- W<sub>2</sub>MoSi<sub>6</sub>, (100)-cut slab, ~12 Å thick ({112} of the parent tetragonal lattice): DFT-PBE density of states N(E) averaged over approximately E<sub>F</sub> ± 0.2 eV 0.336 states/eV per atom